Task: estimate the HSE06 hybrid DFT result for C5H7BrO2Pd (P-1, No. 2).
Answer: calculated smallest direct gap 3.74 eV and calculated band gap in the presence of spin-orbit coupling 3.64 eV

Q: What does HSE06 hybrid DFT give for Rb3NpO4(OH)2·H2O (P2_1/c, No. 14)?
A: The calculated smallest direct gap is 3.68 eV, the calculated band gap in the presence of spin-orbit coupling is 3.31 eV and the calculated spin-orbit-corrected direct band-gap energy is 3.31 eV.

Task: estimate the r2SCAN+U result for MnInF3 (Pm-3m, No. 221).
Answer: calculated smallest direct gap 3.33 eV

Task: estimate the HSE06 hybrid DFT result for Ag3SbF12 (P-1, No. 2).
Answer: calculated smallest direct gap 1.80 eV and calculated band gap in the presence of spin-orbit coupling 1.57 eV

Q: What does HSE06 hybrid DFT give for K2B6H6 (Fm-3m, No. 225)?
A: The calculated smallest direct gap is 6.02 eV and the calculated band gap in the presence of spin-orbit coupling is 6.02 eV.

Task: estimate the r2SCAN+rVV10 result for Rb2PbZn2Se4 (C2/m, No. 12).
Answer: calculated smallest direct gap 1.85 eV and calculated band gap in the presence of spin-orbit coupling 1.46 eV

Task: estimate the HSE06 hybrid DFT result for Ca2Mn2Si4O11(OH)4·2H2O (C2, No. 5).
Answer: calculated smallest direct gap 3.19 eV

Task: estimate the HSE06 hybrid DFT result for C28H38Br2Cu2N2P2PtS2 (P-1).
Answer: calculated smallest direct gap 3.44 eV, calculated band gap in the presence of spin-orbit coupling 3.29 eV and calculated spin-orbit-corrected direct band-gap energy 3.42 eV